Computed values

LiLuNiSn (F-43m) by SevenNet-l3i5 (machine-learned potential) -> longitudinal speed of sound in a polycrystal 4.092 km/s, transverse speed of sound in a polycrystal 2.120 km/s, elastic Debye temperature 276.1 K
cubic Ca2Sn (Fm-3m) by PET-OMAD-S (machine-learned potential) -> longitudinal speed of sound in a polycrystal 4.413 km/s, transverse speed of sound in a polycrystal 2.161 km/s, elastic Debye temperature 221.7 K
monoclinic ordered K0.5Na0.5InI1.5Br0.5 (Pm) by DFT-PBEsol -> longitudinal speed of sound in a polycrystal 2.372 km/s, transverse speed of sound in a polycrystal 1.216 km/s, elastic Debye temperature 120.9 K
cubic AlHfLiPt (F-43m) by PET-OMAD-S (machine-learned potential) -> longitudinal speed of sound in a polycrystal 4.633 km/s, transverse speed of sound in a polycrystal 2.527 km/s, elastic Debye temperature 337.3 K
triclinic Cd2Mg4Se5Te (P1) by DFT-PBEsol -> longitudinal speed of sound in a polycrystal 3.937 km/s, transverse speed of sound in a polycrystal 1.823 km/s, elastic Debye temperature 201.7 K
orthorhombic Cr5Pt (Cmmm) by DFT-PBEsol (remark: doubtful) -> longitudinal speed of sound in a polycrystal 5.753 km/s, transverse speed of sound in a polycrystal 3.151 km/s, elastic Debye temperature 453.8 K
triclinic Br2ClH3I3K3 (P1) by DFT-PBEsol -> longitudinal speed of sound in a polycrystal 1.946 km/s, transverse speed of sound in a polycrystal 0.997 km/s, elastic Debye temperature 99.95 K
In4BAs2PSb2 (Cm) by DFT-PBEsol -> longitudinal speed of sound in a polycrystal 4.200 km/s, transverse speed of sound in a polycrystal 2.308 km/s, elastic Debye temperature 257.3 K